Within HISS, C16H24B2P2 (P-1, no. 2) (under 1 GPa pressure) is found to have a calculated electronic band gap of 5.3 eV.
Within r²SCAN, MnFeCo3Ni3 (Cccm, no. 66) ((001) biaxial strain, ε = -1%) is found to have a lattice parameter a of 6.822 Å, a lattice constant b of 7.152 Å, a cell parameter along the c axis of 7.289 Å, a crystal density of 8.661 g cm⁻³, a mean NN distance of 2.456 Å and a shortest bond length from Fe to its first coordination sphere of 2.471 Å.